According to r2SCAN+rVV10//rev-vdW-DF2, the H-transfer step from adsorbed CHF2 to the Ir(211) surface, CHF2* → CF2* + H* (remark: not checked against measurements) has an energy change of the surface reaction, each species adsorbed on its own of -0.86 eV.
According to HSE06-D3(BJ)//r2SCAN+rVV10, the reaction [C2H3O2]* + MoOF4 → F* + [C2H3O2]MoOF3 at a full inhibitor layer of acetic acid (bound by AcOH + NH2* → C2H3O2* + NH3; 4.3 per nm²) on amorphous Si3N4 with 4.3 NH2 and 4.3 NH per nm² (1.16 nm² cell) (remark: not checked against measurements; its edge-sharing tetrahedra may be unusually reactive; one patch of a glass that a learned potential made; the slab has a lower form) has a ΔE_rxn (separated reactants → separated products) of -0.09 eV.
At the optB88-vdW//r2SCAN+rVV10 level, the reaction RuCpEt(CO)2 → Ru(C5H5)Et(CO)* + CO (RuCpEt(CO)2 = dicarbonyl(cyclopentadienyl)(ethyl)ruthenium) at a full inhibitor layer of (dimethylamino)trimethylsilane (bound by SiMe3(NMe2) + H* → SiC3H9* + C2H7N; 0.7 per nm²) on methylated amorphous SiO2 with 2.8 Si-CH3/nm² and 1.4 OH/nm² (model of SiOCH) (1.45 nm² supercell) (remark: not checked against measurements; one patch of a glass that a learned potential made; the separated products may be too high; the slab may have a lower form) shows a ΔE_rxn (separated reactants → separated products) of 1.52 eV.
According to r2SCAN+rVV10, the reaction BuPO3H2 → PC4H11O2* + O* (BuPO3H2 = butylphosphonic acid) on bare Mo(110) slab (1.12 nm² supercell) (remark: not checked against measurements) has a ΔE, separated reactants → adsorbed products, annealed surface of -3.51 eV.
According to rev-vdW-DF2//r2SCAN+rVV10, the reaction HfCpCl3 → Hf(C5H5)Cl2* + Cl* (with one of the surface's OH pulled off it and onto the Hf in the product's settled form; HfCpCl3 = trichloro(cyclopentadienyl)hafnium) on amorphous Al2O3 with 7.2 OH per nm² (1.11 nm² cell) (remark: not checked against measurements; one patch of a glass that a learned potential made; other bonds change too; the slab has a lower form) has a ΔE, separated reactants → adsorbed products, annealed surface of -1.19 eV.
According to rev-vdW-DF2, the I-loss step TiNI(a) → TiN(a) + I(a) on the N/Ti-terminated TiN(100) slab (remark: this method puts whole depositions too far uphill) has an energy change of the surface reaction, each species adsorbed on its own of 0.95 eV.
According to r2SCAN+rVV10, the reaction Ge2H6 → GeH3* + GeH3* (opening one of the surface's Si-Ge bonds) on Si0.5Ge0.5(100)-(2×1):H (1 H per dimer atom) (1.22 nm² supercell) (remark: not checked against measurements; one random arrangement of the alloy) has an energy change of reaction from isolated reactants to adsorbed products of 1.19 eV.
At the r2SCAN+rVV10 level, the reaction MoO2Cl2 → MoOCl2* + O* at a full inhibitor layer of butanethiol (bound by BuSH → C4H9S* + ½ H2; 5.7 per nm²), less one molecule per cell, on bare Ru(0001) (1.57 nm² cell) (remark: not checked against measurements; the inhibitors move aside, over an unknown barrier) shows an energy change of reaction from isolated reactants to adsorbed products of -2.07 eV.
At the optB88-vdW//r2SCAN+rVV10 level, the reaction HfCl4 → HfCl3* + Cl* at a full inhibitor layer of butanethiol (bound by BuSH + OH* → C4H9S* + H2O; 5.7 per nm²), less one molecule per cell, on wurtzite CoO(0001) with 5.7 bridging OH per nm² (a model of cobalt's native oxide) (1.40 nm² cell) (remark: not checked against measurements; in the adsorbed product the ligand only bridges to the surface; other bonds change too; this method nearly closes the oxide's gap) shows an energy change of reaction from isolated reactants to adsorbed products of -0.88 eV.
According to RPBE//rev-vdW-DF2, CCN* → CN* + C* on Ni/Si-terminated NiSi(111) (remark: not checked against measurements; the surface itself rearranges) has an energy change of the surface reaction, each species adsorbed on its own of 0.28 eV.
At the r2SCAN+rVV10//rev-vdW-DF2 level, the reaction RhO(Cp)* → RhO* + (Cp)* on Rh(111) (remark: this method puts whole depositions too far uphill; the slab's lower magnetic state isn't used) shows an energy change of the surface reaction, each species adsorbed on its own of 0.02 eV.
According to rev-vdW-DF2 on r2SCAN+rVV10 geometries, the reaction Si-H + H2O → Si-OH + H2 of one molecule with one Si-H bond in amorphous hydrogenated silicon carbide (a-SiC:H) containing 42 at.% hydrogen (Si40C44H60 model) (3-bond average, typical sites) (remark: the same calculation in r2SCAN+rVV10 missed its lab check on reaction energies; the glass is a bond-switching model) has an energy change on reaction (starting from the free gas and the empty glass, by-product lost to the gas phase, negative if energetically favoured) of -0.68 eV.
According to optB88-vdW//rev-vdW-DF2, MoF5* + SiI3* -> MoF4* + SiFI3* on Si-terminated tetragonal MoSi2 (112) (remark: this method puts whole depositions too far uphill; an adsorbate has partly split) has an energy change of the surface reaction, each species adsorbed on its own of -0.62 eV.
According to r2SCAN+rVV10//rev-vdW-DF2, surface decomposition of SiCl2N(CH3)2* to SiClN(CH3)2* + Cl* on the Si termination of NbSi2(10-12) (remark: not checked against measurements) has an energy change of the surface reaction, each species adsorbed on its own of -0.34 eV.
According to rev-vdW-DF2//r2SCAN+rVV10, the reaction OH* + aniline → NHPh* + H2O on hydroxylated wurtzite ZnO(0001) (5.6 bridging OH/nm²) (1.08 nm² supercell) (remark: not checked against measurements; the polar slab has an unscreened field) has an energy change of reaction from isolated reactants to adsorbed products of -0.99 eV, a ΔE_rxn (separated reactants → separated products) of -0.08 eV and a desorption energy of the gaseous by-product of 0.91 eV.
According to ωB97M-V//r2SCAN+rVV10, the reaction O-H* + SiMe3(NMe2) → O-SiMe3* + HNMe2 (SiMe3(NMe2) = (dimethylamino)trimethylsilane) on a-WO3 surface (4.1 OH nm⁻²) representing the native oxide of tungsten (1.46 nm² supercell) (remark: not checked against measurements; one patch of a glass that a learned potential made) has an energy change of reaction from isolated reactants to adsorbed products of -0.90 eV, a ΔE_rxn (separated reactants → separated products) of -0.73 eV and a desorption energy of the gaseous by-product of 0.18 eV.